Simulation summary

According to PBEsol on HSE06 geometries, a nearest-neighbor Y_Al–Cl_O pair in alpha-Al2O3 (charge 0, spin 1/2, about C1 symmetry, nucleus: Al with 5 O at 1.78 to 2.03 Å and 1 Cl at 2.12 Å, 4.15 Å from the atom with the most spin) (remark: this charge is never the stable one; the isotropic part lacks core polarization) has an a_iso(²⁷Al) of 163 MHz and an axial part b of the aluminum-27 hyperfine interaction (A∥ = A_iso + 2b) of 2.54 MHz.

At the DD-PBE0 on HSE06 geometries level, a nearest-neighbor V_N–Y_Al pair in wurtzite AlN [No. 186] (charge +2, spin 1/2, about Cs symmetry, nucleus: Al with 3 N at 1.82 to 1.85 Å, with the most spin, mean of 2 alike) (remark: the isotropic part lacks core polarization) shows an a_iso(²⁷Al) of 63.3 MHz and an axial part b of the aluminum-27 hyperfine interaction (A∥ = A_iso + 2b) of 14.4 MHz.